DFT results

[r2SCAN+rVV10] bare TiN(100), bis(cyclopentadienyl)ruthenium adsorbed on a full inhibitor layer of aniline (bound by aniline → C6H6N* + ½ H2; 4.5 per nm²), less one molecule per cell,, 1.78 nm² cell: d_min(C_molecule–Ti_surface) = 2.90 Å, height of the precursor Ru atom above the topmost heavy atom of the undisturbed layer = -1.2 Å, net Bader charge of the adsorbed molecule = 0.00 e